We ran hybrid DFT (HSE06) on Co on Ti's site in rutile TiO2 (P42/mnm) (charge +1, spin 1, about C1 symmetry, nucleus: Co with 6 O at 1.81 to 1.92 Å, part of the defect, 1.81 Å from the atom with the most spin) (remark: transition-metal guests' couplings missed their lab check; this charge is never the stable one; the orbital term is left out, and may be large) and found that its principal component of A(⁵⁹Co) with the smallest absolute value is -26.9 MHz, its intermediate-magnitude principal value of the ⁵⁹Co hyperfine tensor is -41.7 MHz, its cobalt-59 hyperfine interaction tensor eigenvalue of greatest magnitude is -124 MHz and its core-polarisation part of A_iso(⁵⁹Co) is -36.8 MHz.